At the r2SCAN level, monoclinic (P21/c) HfO2 with N on 1.56% of the anion sites and H on 1.56% of the anion sites (stress-free, Hf32O62NH cell) (remark: not checked against measurements) shows a shortest lattice parameter of the pseudocubic cell of 5.118 Å, a middle pseudocubic lattice parameter of 5.176 Å and a pseudocubic long-axis length of 5.297 Å.

According to HSE06, S on Si's site next to S on Si's site in diamond cubic Si (Fd-3m) (net spin 0 μB at charge +2 and 1 μB at charge +1) has a ΔQ in the one-dimensional configuration coordinate diagram (+2/+1) of 0.53 amu^½ Å and a peak atomic displacement for the +2/+1 charge-state pair of 0.02 Å.

According to rev-vdW-DF2, the band of the symmetric Hf-O stretch of OH bonded to two Hf (mixed with the antisymmetric Hf-O stretch of O bonded to four Hf; one mode per cell) at the reacting site after the step O-HfCl3* + H2O → O-HfCl2(OH)* + HCl (earlier: HfCl4 binds at O-H and loses Cl as HCl) on hydroxylated m-HfO2(-111) surface (OH coverage: 2.3 nm⁻² terminal, 2.3 nm⁻² bridging) (cell area 1.3 nm²) (remark: the product may have lower forms) has an average bond length for the stretching mode of 2.107 Å.

According to harmonic transition-state theory on r²SCAN+rVV10//rev-vdW-DF2, BH2OC(CF3)(CHC(CF3)(O))* → BHOC(CF3)(CHC(CF3)(O))* + H* on Ir(111) (remark: the same calculation in rev-vdW-DF2 missed its lab check on barriers; a bond is so stretched that an adsorbate may be little more than its pieces; a lower, chelated state may have been missed; the path may not begin at the reactant's pose; no saddle was found on the path) has a base-10 logarithm of the forward reaction rate constant in s⁻¹ at 200 °C of 12.9, a base-10 logarithm of the forward reaction rate constant in s⁻¹ at 300 °C of 13.0 and a base-10 logarithm of the forward reaction rate constant in s⁻¹ at 400 °C of 13.0.

At the r2SCAN level, an O atom (bonded to 3 In; 3.94 Å from the defect) at interstitial H (charge -1; as H on metal; nearest metals In at 1.9 Å, In at 2.2 Å, Ga at 2.8 Å, Zn at 2.9 Å and In at 2.9 Å) in amorphous phase of In-Ga-Zn-O with 3:1:1 cation stoichiometry (remark: such values missed their lab check; a learned potential made the glass; usually not the lowest form at this charge) shows a ¹⁷O NMR quadrupolar coupling parameter C_Q of 3.75 MHz and an electric field gradient asymmetry parameter of 0.51.

According to LAK on r²SCAN geometries, a Ga atom (bonded to 4 O; 3.55 Å from the defect) at interstitial H (charge -1; as H on metal; nearest metals Zn at 1.6 Å, Ga at 1.8 Å, Ga at 2.6 Å, Ga at 3.2 Å and In at 3.2 Å) in amorphous In-Ga-Zn oxide (In:Ga:Zn = 1:2:1) (remark: such values missed their lab check; a learned potential made the glass; usually not the lowest form at this charge; includes a lasting rearrangement of the glass; the sign means little, as η is near 1) has a ⁷¹Ga quadrupole coupling constant (C_Q) of -10.8 MHz.

At the HSE06//r²SCAN+rVV10 level, the removal of one surface atom as SrF2(g) on initially bare tetragonal SrTiO3(001), TiO2-ended, after replacing 5.0 O per nm² by 2 F each (1.21 nm² cell) (remark: not checked against measurements; a rebuilt layer, which a real surface needn't reach; an upper bound; the slab may be too thin) shows an energy required for removal at the least strongly held site found, any ligands being taken from the surface of 5.38 eV.

At the HSE06 level, an In vacancy near the interface of pseudomorphic In0.5Ga0.5As on InP(001) (2.2 Å into the In0.5Ga0.5As from interface 1, at a site bonded to 4 As, Fermi level at the VBM of In0.5Ga0.5As, against tetragonal In) (remark: one site in one model; the defect moves or rebonds away from this site; a hybrid's energy for a metal is a doubtful reference; not checked against measurements) shows a formation energy of the +3 charge state of 2.87 eV, a formation energy of the +2 charge state of 3.01 eV and a formation energy of the +1 charge state of 2.61 eV.

At the transition-state theory on r²SCAN+rVV10 level, the reaction Si-C + CH3OH → Si-OCH3 + H-C of one molecule with one Si-C bond in hydrogen-free a-SiOC containing 9 at.% carbon (Si42C10O64 cell) (Si–C site (1.97 Å, chosen for a low product energy): attacked Si bonded to 3 O, 1 C, leaving C to 4 Si, angles 100°, 110°, 111° relative to the bond) (remark: not checked against measurements; the glass is a bond-switching model; other bonds change too; the highest of 3 saddles; the H passes by way of another atom; a higher saddle may lie on the way; no tunnelling or back reaction) shows a log10 of the pre-exponential factor in s⁻¹ at 25 °C, including the zero-point contribution of 13.4, a lg k at 400 °C (rate constant k in s⁻¹, reactant molecule already beside the bond) of 0.6, a log10(r/s⁻¹) for the per-bond rate r at 400 °C and an equilibrium gas pressure of 1 bar of -3.6, a log10 of the pre-exponential factor in s⁻¹ at 400 °C, including the zero-point contribution of 12.6, a lg k at 900 °C (rate constant k in s⁻¹, reactant molecule already beside the bond) of 5.4 and a log10(r/s⁻¹) for the per-bond rate r at 900 °C and an equilibrium gas pressure of 1 bar of -0.3.

According to transition-state theory on RPBE with r²SCAN+rVV10's prefactor, a single Co adatom at an A step (with a square microfacet) of Ag(111) (remark: the same calculation in r2SCAN+rVV10 missed its lab check on barriers; the prefactor is assumed, and may be tenfold off) has an exchange-mediated step-descent rate per path, 25 °C of 4e+09 s⁻¹, an exchange-mediated step-descent rate per path, 100 °C of 1.4e+10 s⁻¹ and an exchange-mediated step-descent rate per path, 250 °C of 5.9e+10 s⁻¹.

According to r2SCAN, a pair made of a C self-interstitial and the O interstitial in 4H-carborundum (4H, q = -2, C site (4 × Si at 1.88–1.90 Å)) has a C Bader charge (one atom, 0.7 Å from the defect center) of -0.89 e, a C Bader charge (one atom, 1.7 Å from the defect center) of -1.96 e, a Si Bader charge (one atom, 2.0 Å from the defect center) of 2.79 e, an average net Bader charge of 2 silicon atoms at a distance of 2.1 Å from the defect centre of 2.75 e, a C Bader charge (one atom, 2.3 Å from the defect center) of -2.68 e and a Si Bader charge (one atom, 2.3 Å from the defect center) of 2.77 e.

At the PBEsol on r²SCAN+rVV10 geometries level, RbNbO3 crystallized in a perovskite lattice (stress-free, space group Amm2, pseudocubic axes a ≤ b ≤ c) (remark: not checked against measurements; the perovskite cell is probably only metastable; one mode may be slightly unstable) shows an a-axis Born effective charge averaged over the Rb atoms of 1.21 e, an average Born effective charge of Rb along the b axis of 1.26 e, a mean cc component of the Born effective charge tensor of Rb of 1.26 e, an a-axis Born effective charge averaged over the Nb atoms of 8.64 e, an average Born effective charge of Nb along the b axis of 6.68 e and a mean cc component of the Born effective charge tensor of Nb of 6.68 e.

According to PBEsol, the band of the in-plane vibration of H bonded to three Mo (the lower in wavenumber of 2 such; one mode per cell) at the reacting site before the step OMe* + H* → MeOH (earlier: MeOH dissociates at a bond to H) on Mo(110) with no preadsorbed species (cell area 1.1 nm²) (remark: such values missed their lab check in r2SCAN+rVV10) has a vibrational frequency in the harmonic approximation of 831 cm-1.

According to r²SCAN+rVV10, the reaction Zr-O + H2 → Zr-H + H-O of one molecule with one Zr-O bond in a-Zr2Al2O7 (unreacted molecule adjacent to a 2.23 Å bond picked for a low-energy TS, target Zr 7-fold coordinated by O, leaving O 3-fold by Zr at 87° and 146° to the bond) (remark: a learned potential made the glass; other bonds change too) has a distance between the attacked Zr and the leaving O of 3.01 Å, an internuclear distance r between the target zirconium and the molecule's hydrogen atom that attacks it of 2.27 Å, an internuclear distance r between the attacking and transferred H atoms of the molecule of 0.76 Å and a d(O_leaving–H_transferred) of 2.11 Å.

According to harmonic transition-state theory on r²SCAN+rVV10//rev-vdW-DF2, HCOOH* → CHOH* + O*, Rh(111), 2.5 Me-amd nm⁻² precoverage (1.57 nm² cell, Me-amd: N,N'-dimethylacetamidinate) (remark: the same calculation in rev-vdW-DF2 missed its lab check on clean surfaces' barriers; the barrier may be too high, as the path starts above the reactants' lowest state; the slab's lower magnetic state isn't used) has a base-10 logarithm of the forward reaction rate constant in s⁻¹ at 200 °C of 1.1, a base-10 logarithm of the forward reaction rate constant in s⁻¹ at 300 °C of 2.8, a base-10 logarithm of the forward reaction rate constant in s⁻¹ at 400 °C of 4.0 and a log10(k_rev/s⁻¹) at 300 °C, per site at unit coverages of 4.6.

According to r²SCAN+rVV10, a C atom (in C3H9Si; bonded to 3 H and Si; C-Si 1.88 Å) of reacted SiMe3Cl (split into C3H9Si (on O) and Cl (on Zn)) on clean wurtzite ZnO(10-10) (surface concentration Γ = 0.75 nm⁻²) (remark: other products may be lower) has a length of the shortest carbon–hydrogen bond of 1.09 Å, a longest C-H bond distance of 1.10 Å and a height h above the top non-H atom of the adsorbate-free slab of 2.0 Å.